{"formula": "ScRh4Sn3", "sg": "I4/mmm", "xc": "r²SCAN", "average Bader volume of Sc [Å3]": 10.0, "average Bader volume of Rh [Å3]": 18.4, "average Bader volume of Sn [Å3]": 16.5}
{"formula": "BaHg4", "sg": "I4/mmm", "xc": "r²SCAN", "average Bader volume of Ba [Å3]": 27.6, "average Bader volume of Hg [Å3]": 29.0}
{"formula": "Cu5ZnSi", "sg": "Cmcm", "xc": "r²SCAN", "average Bader volume of Cu [Å3]": 12.2, "average Bader volume of Zn [Å3]": 12.3, "average Bader volume of Si [Å3]": 13.3}
{"formula": "B8P4Br6", "sg": "P-1", "xc": "r²SCAN+rVV10", "average Bader volume of B [Å3]": 8.1, "average Bader volume of P [Å3]": 27.3, "average Bader volume of Br [Å3]": 40.6}
{"formula": "Ba2NiPd3Sn4", "sg": "P-4m2", "xc": "r²SCAN", "average Bader volume of Ba [Å3]": 26.1, "average Bader volume of Ni [Å3]": 18.3, "average Bader volume of Pd [Å3]": 24.0, "average Bader volume of Sn [Å3]": 24.5}
{"formula": "Zr3InB", "sg": "Pm-3m", "xc": "r²SCAN", "average Bader volume of Zr [Å3]": 16.7, "average Bader volume of In [Å3]": 33.6, "average Bader volume of B [Å3]": 17.2}
{"formula": "BaSrAs2", "sg": "Cm", "xc": "r²SCAN+rVV10", "average Bader volume of Ba [Å3]": 28.0, "average Bader volume of Sr [Å3]": 21.1, "average Bader volume of As [Å3]": 37.2}
{"formula": "K3MgTi7O16", "sg": "P1", "xc": "r²SCAN+U", "average Bader volume of K [Å3]": 20.9, "average Bader volume of Mg [Å3]": 4.6, "average Bader volume of Ti [Å3]": 7.2, "average Bader volume of O [Å3]": 15.1}